{"formula": "unsupported (111) nanosheet comprising 2 cationic layers of orthorhombic Pca21-Hf0.5Zr0.5O2", "case": "polar axis c, Hf and Zr in alternate planes, with 4 H2O taken up on each face and 1 × (H⁺ taken off on the positive face and H⁺ added on the negative face) per 45 Å² cell", "xc": "PBEsol on r²SCAN+rVV10 geometries", "remark": "not checked against measurements; some molecules are loosely bound and turn easily; sensitive to the arrangement of H", "vacuum-level shift on going from the negatively to the positively polarised face [eV]": 0.73}